According to HSE06 hybrid DFT, monoclinic BaSm₂Mo₄O₁₆ (barium samarium molybdenum oxide) in C2/c (remark: 4f levels left out) has a computed E_g^dir of 5.02 eV and a bandgap calculated with spin–orbit coupling (SOC) of 5.01 eV.
According to HSE06 hybrid DFT, rhombohedral RbPt₂S₃ (rubidium platinum sulfide) in R3̄m has a computed E_g^dir of 2.17 eV and a bandgap calculated with spin–orbit coupling (SOC) of 2.07 eV.
According to the study of a defect in HSE06 (with r2SCAN+rVV10's lattice and size correction), a F interstitial in monoclinic Cu₂Ga₂Te₃S in C2 has a donor ionisation energy E_C − E_D calculated with HSE06 of 1.47 eV, an acceptor transition level of the defect above the valence band maximum (HSE06) of 0.09 eV and a deepest defect level from the nearest band edge (HSE06) of 0.09 eV.
At the r2SCAN+rVV10 level, tetragonal Mg₃Hg₂Se₅ (magnesium mercury selenide) in I4̄m2 shows an enthalpy of formation of -0.95 eV atom⁻¹.
At the r2SCAN meta-GGA level, C15 HfW₂ shows an E_ads of H₂O (r2SCAN) of -1.12 eV.
According to an optimally tuned hybrid with spin-orbit coupling, KCuTe in P63/mmc has a computed energy gap of 2.16 eV.
According to an optimally tuned hybrid with spin-orbit coupling, triclinic TiBe₈Si₇As₄P₁₂ in P1 has a computed energy gap of 1.61 eV.
At the HSE06 hybrid DFT level, monoclinic GeSiSe₃ in C2/m shows a mean atomic volume of 27.9 Å³/atom.
At the r2SCAN meta-GGA level, the (102) surface of La2PdCu5 in P21/m shows a WF of 2.53 eV.
According to r2SCAN+rVV10, TbGaO3 in Pnma (no spin) has an enthalpy of formation of -3.08 eV atom⁻¹.
At the r2SCAN+U level, CuB2O4 in I-42d shows a rigidity modulus of 114 GPa and an E of 286 GPa.
According to r2SCAN meta-GGA, the (110) face of tetragonal AgGaTe₂ (silver gallium telluride) in I4̄2d has a non-dissociative CH₄ adsorption energy with the r2SCAN functional of -0.08 eV.
At the r2SCAN+rVV10 level, monoclinic KAgPS₃ in C2/m shows a mean atomic volume of 23.6 Å³/atom.
At the the study of doping limits (r2SCAN+rVV10, against HSE06's band edges) level, rhombohedral AlS (aluminum sulfide) in R3m shows an n-type doping limit below the conduction band minimum of -0.86 eV and a p-type doping limit above the VBM of 0.07 eV.
According to r2SCAN+rVV10, orthorhombic intermetallic Fe₅Ni in Cmmm has a site magnetic moment (max.) of 3.01 μ_B, a magnetisation μ_0M of 2.46 T, an abs((N_↑ − N_↓)/(N_↑ + N_↓)) at E_F of 49 % and an energy of the lowest non-ferromagnetic order relative to the ferromagnetic state of 148 meV per magnetic atom.
At the r2SCAN meta-GGA level, CaSiP2 in P41212 shows a r2SCAN high-frequency relative permittivity of 8.59.
According to r2SCAN meta-GGA, Er2InTe in R-3m (elements: metals) has a minimum anti-site pair energy of 0.70 eV.
According to r2SCAN+rVV10, orthorhombic In₅P₃S₃ in Pmm2 has a rigidity modulus of 18 GPa and an E of 46 GPa.
According to r2SCAN meta-GGA, Sr3Au8Sn3 in Pnnm has a bulk modulus B_0 of 73 GPa.
According to DFT-LDA, tetragonal MgZr₄N₅ (magnesium zirconium nitride) in I4/m has a rigidity modulus of 176 GPa and an E of 430 GPa.
At the r2SCAN meta-GGA level, monoclinic InSbSe in Pm shows a mean atomic volume of 35.0 Å³/atom.
At the r2SCAN meta-GGA level, monoclinic intermetallic MnGa in P2₁ shows a rigidity modulus of 28 GPa and an E of 75 GPa.
According to r2SCAN meta-GGA, the (001) surface of La2Ni2O5 in C2/c has an E_surf of 1.29 J m⁻².
At the r2SCAN meta-GGA level, the hexagonal intermetallic Er₃Pd₂CuIn₃(101̄1) surface in P6̄2m shows an E_surf of 1.32 J m⁻².